DFT results

Calculations on hole-type charge carriers in BaFScSe2 in No. 123 with HSE06 + SOC yield a Seebeck coefficient S at T = 300 K and doping concentration 1e+18 cm⁻³ of 410 μV K⁻¹, a Seebeck coefficient S at T = 300 K and doping concentration 1e+19 cm⁻³ of 219 μV K⁻¹, a Seebeck coefficient S at T = 300 K and doping concentration 1e+20 cm⁻³ of 76 μV K⁻¹ and a Seebeck coefficient S at T = 300 K and doping concentration 1e+21 cm⁻³ of 42 μV K⁻¹.
With r2SCAN + SOC, we obtain for conduction electrons in AgCuIn2Se4 in No. 121 (remark: The undoped crystal's own electrons and holes change the coefficient by 10 μV/K or more up to 10¹⁸ per cm³ at 300 K, up to 10¹⁹ at 600 K and up to 10¹⁹ at 900 K, and the second set's often at heavier doping and lower temperature too. Those values hang on the gap, and on giving electrons and holes the same relaxation time. r2SCAN usually makes a gap too narrow. HSE06 gives these bands a gap of 0.59 eV) a Seebeck coefficient S at T = 300 K and doping concentration 1e+18 cm⁻³ of -86 μV K⁻¹ and a Seebeck coefficient S at T = 300 K and doping concentration 1e+19 cm⁻³ of -50 μV K⁻¹.
With r2SCAN + SOC, we obtain for holes in KAgSe in P4/nmm (remark: The undoped crystal's own electrons and holes change the coefficient by 10 μV/K or more up to 10¹⁸ per cm³ at 900 K, and the second set's often at heavier doping and lower temperature too. Those values hang on the gap, and on giving electrons and holes the same relaxation time. r2SCAN usually makes a gap too narrow. HSE06 gives these bands a gap of 1.34 eV) a Seebeck coefficient S at T = 300 K and doping concentration 1e+18 cm⁻³ of 546 μV K⁻¹, a Seebeck coefficient S at T = 300 K and doping concentration 1e+19 cm⁻³ of 349 μV K⁻¹, a Seebeck coefficient S at T = 300 K and doping concentration 1e+20 cm⁻³ of 167 μV K⁻¹ and a Seebeck coefficient S at T = 300 K and doping concentration 1e+21 cm⁻³ of 66 μV K⁻¹.
Calculations on hole-type charge carriers in Ruddlesden-Popper strontium orthotitanate with r2SCAN + SOC yield a Seebeck coefficient S at T = 300 K and doping concentration 1e+18 cm⁻³ of 661 μV K⁻¹, a Seebeck coefficient S at T = 300 K and doping concentration 1e+19 cm⁻³ of 464 μV K⁻¹, a Seebeck coefficient S at T = 300 K and doping concentration 1e+20 cm⁻³ of 272 μV K⁻¹ and a Seebeck coefficient S at T = 300 K and doping concentration 1e+21 cm⁻³ of 125 μV K⁻¹.
With r2SCAN + SOC, we obtain for hole-type charge carriers in sodalite-type Al6Cd4O12Te (remark: The holes are so heavy that they may hop rather than move in bands, which the calculation assumes) a Seebeck coefficient S at T = 300 K and doping concentration 1e+18 cm⁻³ of 788 μV K⁻¹, a Seebeck coefficient S at T = 300 K and doping concentration 1e+19 cm⁻³ of 590 μV K⁻¹, a Seebeck coefficient S at T = 300 K and doping concentration 1e+20 cm⁻³ of 391 μV K⁻¹ and a Seebeck coefficient S at T = 300 K and doping concentration 1e+21 cm⁻³ of 190 μV K⁻¹.
Calculations on holes in TbBi in Fm-3m with HSE06 yield a Seebeck coefficient S at T = 300 K and doping concentration 1e+18 cm⁻³ of -5 μV K⁻¹, a Seebeck coefficient S at T = 300 K and doping concentration 1e+19 cm⁻³ of -5 μV K⁻¹, a Seebeck coefficient S at T = 300 K and doping concentration 1e+20 cm⁻³ of -4 μV K⁻¹ and a Seebeck coefficient S at T = 300 K and doping concentration 1e+21 cm⁻³ of 4 μV K⁻¹.
With HSE06 + SOC, we obtain for holes in Ag2AuAlF6 in C2/m a Seebeck coefficient S at T = 300 K and doping concentration 1e+18 cm⁻³ of 776 μV K⁻¹, a Seebeck coefficient S at T = 300 K and doping concentration 1e+19 cm⁻³ of 577 μV K⁻¹, a Seebeck coefficient S at T = 300 K and doping concentration 1e+20 cm⁻³ of 380 μV K⁻¹ and a Seebeck coefficient S at T = 300 K and doping concentration 1e+21 cm⁻³ of 190 μV K⁻¹.
Calculations on holes in Bi3O5 in P-1 with HSE06 + SOC yield a Seebeck coefficient S at T = 300 K and doping concentration 1e+18 cm⁻³ of 654 μV K⁻¹, a Seebeck coefficient S at T = 300 K and doping concentration 1e+19 cm⁻³ of 456 μV K⁻¹, a Seebeck coefficient S at T = 300 K and doping concentration 1e+20 cm⁻³ of 262 μV K⁻¹ and a Seebeck coefficient S at T = 300 K and doping concentration 1e+21 cm⁻³ of 91 μV K⁻¹.
With r2SCAN + SOC, we obtain for conduction electrons in thorium oxyselenide (ThOSe) in No. 129 a Seebeck coefficient S at T = 300 K and doping concentration 1e+18 cm⁻³ of -415 μV K⁻¹, a Seebeck coefficient S at T = 300 K and doping concentration 1e+19 cm⁻³ of -224 μV K⁻¹ and a Seebeck coefficient S at T = 300 K and doping concentration 1e+20 cm⁻³ of -74 μV K⁻¹.
With r2SCAN + SOC, we obtain for hole-type charge carriers in thallium dihydrogen phosphite (TlH2PO3) in No. 33 a Seebeck coefficient S at T = 300 K and doping concentration 1e+18 cm⁻³ of 666 μV K⁻¹, a Seebeck coefficient S at T = 300 K and doping concentration 1e+19 cm⁻³ of 467 μV K⁻¹, a Seebeck coefficient S at T = 300 K and doping concentration 1e+20 cm⁻³ of 269 μV K⁻¹ and a Seebeck coefficient S at T = 300 K and doping concentration 1e+21 cm⁻³ of 87 μV K⁻¹.
With HSE06 + SOC, we obtain for conduction electrons in O6Sc2W in No. 150 a Seebeck coefficient S at T = 300 K and doping concentration 1e+18 cm⁻³ of -587 μV K⁻¹, a Seebeck coefficient S at T = 300 K and doping concentration 1e+19 cm⁻³ of -389 μV K⁻¹, a Seebeck coefficient S at T = 300 K and doping concentration 1e+20 cm⁻³ of -195 μV K⁻¹ and a Seebeck coefficient S at T = 300 K and doping concentration 1e+21 cm⁻³ of -33 μV K⁻¹.
With r2SCAN + SOC, we obtain for hole-type charge carriers in CeMg2Si2-type As2BaPd2 (remark: The undoped crystal's own electrons and holes change the coefficient by 10 μV/K or more up to 10²¹ per cm³ at 300 K, up to 10²¹ at 600 K and up to 10²¹ at 900 K, and the second set's often at heavier doping and lower temperature too. Those values, of which some even have their sign reversed, hang on the overlap, and on giving electrons and holes the same relaxation time. r2SCAN can close a real gap) a Seebeck coefficient S at T = 300 K and doping concentration 1e+18 cm⁻³ of -8 μV K⁻¹, a Seebeck coefficient S at T = 300 K and doping concentration 1e+19 cm⁻³ of -8 μV K⁻¹, a Seebeck coefficient S at T = 300 K and doping concentration 1e+20 cm⁻³ of -8 μV K⁻¹ and a Seebeck coefficient S at T = 300 K and doping concentration 1e+21 cm⁻³ of -9 μV K⁻¹.
Calculations on conduction electrons in antiperovskite AlCDy3 with r2SCAN + SOC (remark: The undoped crystal's own electrons and holes change the coefficient by 10 μV/K or more up to 10²⁰ per cm³ at 300 K, up to 10²⁰ at 600 K and up to 10²¹ at 900 K, and the second set's often at heavier doping and lower temperature too. Those values hang on the overlap, and on giving electrons and holes the same relaxation time. r2SCAN can close a real gap. In the DFT code and without spin-orbit coupling, HSE06 gives these bands no gap) yield a Seebeck coefficient S at T = 300 K and doping concentration 1e+18 cm⁻³ of -30 μV K⁻¹, a Seebeck coefficient S at T = 300 K and doping concentration 1e+19 cm⁻³ of -33 μV K⁻¹, a Seebeck coefficient S at T = 300 K and doping concentration 1e+20 cm⁻³ of -59 μV K⁻¹ and a Seebeck coefficient S at T = 300 K and doping concentration 1e+21 cm⁻³ of -41 μV K⁻¹.
Calculations on conduction electrons in M-LiO8Ta3 with r2SCAN + SOC yield a Seebeck coefficient S at T = 300 K and doping concentration 1e+18 cm⁻³ of -603 μV K⁻¹, a Seebeck coefficient S at T = 300 K and doping concentration 1e+19 cm⁻³ of -405 μV K⁻¹, a Seebeck coefficient S at T = 300 K and doping concentration 1e+20 cm⁻³ of -214 μV K⁻¹ and a Seebeck coefficient S at T = 300 K and doping concentration 1e+21 cm⁻³ of -62 μV K⁻¹.
Calculations on hole-type charge carriers in BiCa3Sb in No. 59 with r2SCAN + SOC (remark: The undoped crystal's own electrons and holes change the coefficient by 10 μV/K or more up to 10¹⁸ per cm³ at 600 K and up to 10¹⁹ at 900 K, and the second set's often at heavier doping and lower temperature too. Those values hang on the gap, and on giving electrons and holes the same relaxation time. r2SCAN usually makes a gap too narrow. HSE06 gives these bands a gap of 0.82 eV) yield a Seebeck coefficient S at T = 300 K and doping concentration 1e+18 cm⁻³ of 388 μV K⁻¹, a Seebeck coefficient S at T = 300 K and doping concentration 1e+19 cm⁻³ of 202 μV K⁻¹, a Seebeck coefficient S at T = 300 K and doping concentration 1e+20 cm⁻³ of 73 μV K⁻¹ and a Seebeck coefficient S at T = 300 K and doping concentration 1e+21 cm⁻³ of 13 μV K⁻¹.
With r2SCAN + SOC, we obtain for conduction electrons in Ba2MgP2 in No. 36 a Seebeck coefficient S at T = 300 K and doping concentration 1e+18 cm⁻³ of -416 μV K⁻¹, a Seebeck coefficient S at T = 300 K and doping concentration 1e+19 cm⁻³ of -225 μV K⁻¹, a Seebeck coefficient S at T = 300 K and doping concentration 1e+20 cm⁻³ of -76 μV K⁻¹ and a Seebeck coefficient S at T = 300 K and doping concentration 1e+21 cm⁻³ of -37 μV K⁻¹.